Simulation summary

an N dangling bond (backed by two Si) near the interface of Si3N4 on the polar faces of Al0.25Ga0.75N, 4.8 Å into the amorphous Si3N4 from interface 2, the N face, (000-1), of Al0.25Ga0.75N against Si3N4, total charge 0, reaction: N-H + H′2 → N-H′ + HH′; HISS (remark: one path at one site in one model; not checked against measurements); reaction energy ΔE_r (E_FS − E_IS) 0.00 eV
F-covered Cu(100) at a coverage of 1.0 F atoms/nm², starting from the clean surface, reaction HF(g) → F(surface) + 1/2 H2(g), lateral cell area of 1.01 nm²; rev-vdW-DF2//r²SCAN+rVV10 (remark: r2SCAN+rVV10 missed its lab check); average reaction energy from zero to this coverage -0.26 eV
O_i near the Al2O3/GaN(0001) interface, at 3.8 Å from interface 1 into amorphous Al2O3 (GaN (0001), Ga face, against Al2O3), q = 0: bonded to 2 Al + 1 O, q = -2: bonded to 3 Al; HISS (remark: one site in one model; the same calculation in HSE06 missed its lab check); effective correlation energy U_eff at charge state -1 -0.96 eV
wurtzite GaN, vacancy–O complex (Vac_Ga–O_N), M_tot = 1 μ_B at q = -1, M_tot = 0 μ_B at q = -2; HISS + one-dimensional multiphonon theory with HSE06 coupling (remark: from an extrapolated curve; other routes probably dominate; such values missed their lab check badly, and real capture can be far faster); direct multiphonon-emission cross section for valence-band hole capture at 300 K, q = -2 8.7e-21 cm²
S substituting for O near the interface of amorphous HfO2 on single-layer MoS2, 1.4 Å into the amorphous HfO2 from interface 2, at a site bonded to 3 Hf, Fermi level at the VBM of monolayer MoS2, against orthorhombic S8 and O2 molecules; r²SCAN+rVV10 (remark: one site in one model; includes a wider rearrangement of the stack; not checked against measurements); E_f (q = +2) -0.09 eV; E_f (q = +1) 1.92 eV; E_f (q = 0) 2.40 eV
Co_Ni substitutional defect at the coincidence interface between NiAl(110) and O-terminated SiO2(0001) (α-quartz), 1 solute per 1.74 nm², 15:8 surface unit cell match, twist angle 30°, SiO2 strain 2.9% and 0.8%; r²SCAN (remark: not checked against measurements; an idealized interface, with no sites tried inside the SiO2; the partner has distorted); solute segregation energy to the energetically preferred site from a substitutional site in bulk NiAl (negative if bound) -0.15 eV
AlN(10-10), with one NH2 on each top Al and one H on each top N, band of the N-H stretch of NH bonded to three Al (one mode per cell) at the reacting site before the step N-H* + N-Hf(NH2)3* → (N)2Hf(NH2)2* + NH3 (earlier: HfCl4 binds at N-H and loses Cl as HCl, then NH3 replaces the grafted group's Cl with NH2, releasing HCl (three times)), 0.9 nm² cell; GGA-PBEsol (remark: not checked against measurements; another conformer than in r2SCAN+rVV10; rough, from few k-points); I_IR per cell (in-plane, x + y) 7.0 km/mol
HfO2(-111) (monoclinic, hydroxylated, 2.3 terminal OH + 2.3 bridging OH + 2.3 H2O per nm²), surface Hf atom (bonded to 6 O, and to N of the adsorbate; 1.9 Å below the adsorbate-free surface's top heavy atom) beside the adsorbed product of the step O-H* + Sn(NMe2)4 → O-Sn(NMe2)3* + HNMe2, adsorbed at an areal density of 0.76/nm²; r²SCAN+rVV10 (remark: the product may have lower forms); distance from Hf to its nearest bonded O neighbour 2.05 Å; longest Hf–O bond length 2.21 Å; interatomic distance of the Hf-N bond (substrate to adsorbate) 2.43 Å
amorphous oxide of Ga and Zn in the atomic ratio 1:2, O atom (bonded to 1 Ga and 2 Zn at 1.84 to 2.03 Å), defect-free, melt-quenched sample 6; HSE06 on r²SCAN geometries (remark: such values missed their lab check; a learned potential made the glass); ¹⁷O C_Q 4.09 MHz
4H-SiC, H interstitial adjacent to a vanadium-for-Si substitution, Si(h) site, total magnetization 2 μ_B (q = 0) and 1 μ_B (q = -1), metastable structure at q = 0; DD-r²SCAN (remark: a lower electronic state was found; one vibration describes it poorly; such values missed their lab check); Huang–Rhys factor for lattice relaxation after the charge-state change -1 → 0, evaluated in charge state 0 20; effective phonon energy ħΩ in charge state 0, along the 0/-1 configuration coordinate 86 meV; Huang–Rhys factor for lattice relaxation after the charge-state change 0 → -1, evaluated in charge state -1 16; effective phonon energy ħΩ in charge state -1, along the 0/-1 configuration coordinate 92 meV
Ge(001)-(2×1):H surface, apart from the reacting sites, reaction SiH2Cl* + H* → SiH2* + HCl(g) (elimination from an adsorbed fragment; the group's Cl leaves with the other site's H) at the two atoms of one dimer (Ge-SiH2Cl and Ge-H), 2.56 nm² slab cell; ωB97M-V//r²SCAN+rVV10 (remark: not checked against measurements); ΔE_rxn (separated products, best site found) 2.16 eV
amorphous oxide of In and Zn in the atomic ratio 1:1, 36 In atoms, defect-free, melt-quenched sample 5; HSE06 on r²SCAN geometries (remark: such values missed their lab check, which had only other elements; a learned potential made the glass); mean absolute ¹¹⁵In NQCC (C_Q) over all In nuclei 188 MHz; site-averaged magnitude of the ¹¹⁵In NMR quadrupolar coupling C_Q (16 sites with 5 O in the first coordination shell) 211 MHz; site-averaged magnitude of the ¹¹⁵In NMR quadrupolar coupling C_Q (19 sites with 6 O in the first coordination shell) 167 MHz
amorphous oxide of In and Zn in the atomic ratio 1:2, O atom (bonded to 2 In and 2 Zn; 2.97 Å from the defect) at an O vacancy (charge 0; the missing O was bonded to 2 In and 2 Zn; nearest metals Zn at 1.7 Å, In at 2.1 Å, In at 2.1 Å, Zn at 2.7 Å and Zn at 3.3 Å); HSE06 on r²SCAN geometries (remark: such values missed their lab check; a learned potential made the glass; it may ionize in a larger cell); ¹⁷O C_Q 2.46 MHz
adsorbed (CH3)3CNH2 on Rh(111) (cyclopentadienyl precoverage 1.9 nm⁻²), simulation cell of 1.57 nm² in the surface plane; r²SCAN+rVV10//rev-vdW-DF2 (remark: the same calculation in rev-vdW-DF2 missed its lab check on clean surfaces; the slab's lower magnetic state isn't used); adsorption energy E_ads (negative = bound) -1.45 eV
Co(CH2CHCH2)(CO)3* → Co(CH2CHCH)(CO)3* + H* on I-precovered Co/Si-terminated CoSi(100) (5.1 I/nm²), simulation cell of 1.56 nm² in the surface plane; RPBE//rev-vdW-DF2 (remark: it binds differently on the clean surface); difference in gas-referenced transition-state energy between the covered and clean surfaces (covered − clean) 3.97 eV
gaseous AlMeI2, name: diiodo(methyl)aluminium; binary-encounter-Bethe (BEB) theory on G0W0 levels//ωB97X-D3(BJ) (remark: not checked against measurements); total electron ionization cross section at 70 eV 16.9 Å²; total electron ionization cross section at 100 eV 15.5 Å²; total electron ionization cross section at 200 eV 11.3 Å²; total electron ionization cross section at 500 eV 6.17 Å²; total electron ionization cross section at 1000 eV 3.64 Å²